- VN (P6̄m2), Ge in solid solution, Δμ_i ≤ 0 and vacancy E_f ≥ 0 as the only bounds on the rich limits, no limits from other compounds: RPBE on r²SCAN geometries (remark: not checked against measurements) Q_int (equilibrium, V-rich, from the most stable site) 7.83 eV, Q_int (equilibrium, N-rich, from the most stable site) 9.34 eV
- the reaction SiH3Cl* → SiH2Cl* + H* on Si-terminated CoSi2(111) precovered with 1.3 iPr-amd per nm², 1.49 nm² cell, iPr-amd: N,N'-diisopropylacetamidinate: harmonic transition-state theory on rev-vdW-DF2 (remark: this method missed its lab check on clean surfaces' barriers; any barrier to entering the layer is left out; DFT didn't follow the whole path) decadic logarithm of the reactive sticking coefficient at 300 °C in the absence of blocking by the layer -5.0
- a Ga vacancy near the interface of Al2O3 on In0.5Ga0.5As(110), 9.1 Å into the In0.5Ga0.5As from interface 2, the lower (110) face of In0.5Ga0.5As against Al2O3, at a site bonded to 4 As: HSE06 (remark: one site in one model) total spin magnetic moment (q = -2) 1 μB, minimum As–As distance across the vacancy (q = -2) 3.53 Å, highest Hirshfeld atomic spin density, on As, q = -2 0.42 μB
- reaction Ti(CH3)2Cp2* → Ti(CH3)2(Cp)* + (Cp)* on Si-terminated C54-TiSi2(111) precovered with 3.9 N(CH3)2 per nm², supercell area of 1.82 nm²: RPBE//rev-vdW-DF2 (remark: the search may have missed a lower arrangement of the layer; a lower path may have been missed; only an estimate, as no saddle converged; the reactant is unbound in this method, so this means little) reaction barrier measured from the adsorbed reactant 3.04 eV
- gaseous Cu(acac)(PMe3), name: (acetylacetonato)(trimethylphosphine)copper: ωB97X-D3(BJ) r(Cu-O) (center to ligand) 1.985 Å, Cu–P interatomic distance 2.158 Å, ∠O–Cu–O 95 deg, smallest ∠(O–Cu–P) 132 deg, largest O–Cu–P bond angle 133 deg
- (0001) face of beta-Si₃N₄ carrying 6.0 NH₂ sites and 6.0 NH sites per nm², band of the C-C stretch of CH3 bonded to C (mixed with the rock of CH3 bonded to C; the higher in wavenumber of 2 such; 2 modes per cell) at the reacting site after the step N-H* + Hf(NEtMe)4 → N-Hf(NEtMe)3* + HNEtMe, 1.5 nm² surface cell: rev-vdW-DF2 (remark: not checked against measurements; the product may have lower forms) infrared intensity I_⊥ (per cell, field perpendicular to the surface plane) 1.9 km/mol
- pristine Rh(111), surface Rh atom (bonded to 9 Rh, and to 2 C of the adsorbate; 0.2 Å above the adsorbate-free surface's top heavy atom; one of 2 alike) beside intact adsorbed Ru(EtCp)2, adsorption density 1.01 nm⁻²: r²SCAN on r²SCAN+rVV10 geometries (remark: partly dissociated, with a bond stretched by over 18%) Bader charge on Rh in the ground state 0.06 e, QTAIM charge of Rh in the presence of the core hole, including the hole's charge -0.06 e
- bare Cu(100) surface, reaction N2H4 → NH2* + NH2* (dissociative adsorption), 1.01 nm² supercell: transition-state theory on RPBE//r²SCAN+rVV10 (remark: r2SCAN+rVV10 missed its lab check on barriers) common logarithm of the barrier-crossing frequency per free site, in s⁻¹, from the gas at 1 Torr and 200 °C -3.1, common logarithm of the barrier-crossing frequency per free site, in s⁻¹, from the gas at 1 Torr and 300 °C -2.1, common logarithm of the barrier-crossing frequency per free site, in s⁻¹, from the gas at 1 Torr and 400 °C -1.4, log10 of the rate constant in s⁻¹ from the adsorbed state at 100 °C 5.1, log10 of the rate constant in s⁻¹ from the adsorbed state at 200 °C 7.0
- B3 AlSb, point defect Co_Al, q = -1, S = 3/2, without phonon–carrier scattering, n_def = 1×10²⁰ cm⁻³: r²SCAN + T-matrix and Boltzmann transport (remark: this method missed its lab check on dopants that give free carriers; the defect's scattering is probably a little low; leaves out scattering by the defect's spin or reorientation) k_L (T = 200 K) 63.6 W m-1 K-1, k_L (T = 400 K) 33.4 W m-1 K-1, k_L (T = 600 K) 21.6 W m-1 K-1
- Fe/Ag(111) (single adatom, B step, triangular microfacet): transition-state theory on r²SCAN+rVV10 (remark: this method missed its lab check on barriers) jump rate per path parallel to the step at its foot, 25 °C 440000 s⁻¹, jump rate per path parallel to the step at its foot, 100 °C 1e+07 s⁻¹, jump rate per path parallel to the step at its foot, 250 °C 3.6e+08 s⁻¹, jump rate per path parallel to the step at its foot, 400 °C 2.6e+09 s⁻¹
- one Zr atom replacing one Si atom 3.2 Å under the Si-terminated (110) face of Mo₃Si: RPBE on rescaled rev-vdW-DF2 geometries (remark: the same calculation in rev-vdW-DF2 missed its lab check on pure metals) formation energy of substitutional Zr on the Si site (referenced to the elemental solids) 2.22 eV
- diamond cubic Si (Fd-3m), B on Si's site next to interstitial Si, net spin 1 μB at charge 0 and 0 μB at charge -1: HSE06 + one-dimensional multiphonon theory (remark: one charge is never the lowest (negative U); from an extrapolated curve; other routes probably dominate; such values missed their lab check badly, and real capture can be far faster) direct multiphonon-emission cross section for valence-band hole capture at 300 K, q = -1 6.4e-19 cm², direct multiphonon-emission cross section for valence-band hole capture at 150 K, q = -1 1.1e-20 cm², direct multiphonon-emission cross section for valence-band hole capture at 450 K, q = -1 7.2e-18 cm², nonradiative hole capture coefficient at 300 K, direct multiphonon emission, for a centre initially in charge state -1 1e-11 cm³/s, apparent activation energy E_σ for hole capture at charge -1, from the cross-section near 300 K 0.16 eV